Computed values

mercury polonide in Fm3̄m | r2SCAN+rVV10 | density 11.39 g/cm³ | energy above competing phases 58 meV/atom | cohesive energy 1.57 eV/atom | states at Fermi level 0.60 per eV per atom [measured: density = 11.1 g/cm³ (halite type)]
BaHg12Cd11O24 in C2/m, no spin | r2SCANh | formation energy -0.9 eV per atom